Within HSE06 hybrid DFT, Y2C3N6 (R-3c) is found to have a lattice parameter a of 6.458 Å, a cell parameter along the c axis of 29.62 Å, a ρ of 2.773 g/cc, an average nearest-neighbour interatomic distance of 1.423 Å, a shortest Y–neighbor distance in the first coordination shell of 2.333 Å and a first-shell Y bond distance (max.) of 2.384 Å.

ZnCa2O3 (P-3m1) was studied in HSE06 hybrid DFT, where its cell volume per atom equals 12.4 Å³ per atom.

Within r2SCAN meta-GGA, Au2NiCo3Mn2N (Fmm2) (biaxial ε_∥ = -0.75%, (001) plane) is found to have a DOS within ~0.2 eV of E_F of 0.575 states/eV per atom, a spin polarization near E_F of -27.29 %, a max. atomic spin moment m_s of 3.353 μ_B, a strain energy per atom of 0.957 meV per atom and an average in-plane normal stress (+ tensile, − compressive) of -1.816 GPa.

Within PBEsol+D3, Ag3TeS3F (R3m) is found to have a computed direct band gap of 1.132 eV.

In2Zn2Au2Sc3 (Cm) (at the lattice parameters of Sc3Au2Al2Zn2) was studied in SevenNet-0 (machine-learned potential), where its bulk elastic modulus equals 113 GPa.

HfFePd6 (P4/mmm) was studied in WC, where its DOS within ~0.2 eV of E_F equals 0.478 states/eV per atom, its spin polarization near E_F equals -14.91 % and its max. atomic spin moment m_s equals 3.406 μ_B.

Within PBEsol+DMFT, GaInTi2 (P4/mmm) is found to have a computed band gap of 0.00 eV.

Within HSE06 hybrid DFT, WNiP2 (P6_3/mmc) is found to have a C33 of 359.8 GPa, a C44 of 158.0 GPa, a Poisson's ratio (Voigt–Reuss–Hill average) of 0.259, an isotropic aggregate V_P of 6.265 km/s, a polycrystalline transverse sound velocity of 3.574 km/s and a Debye temperature derived from elastic moduli of 499.9 K.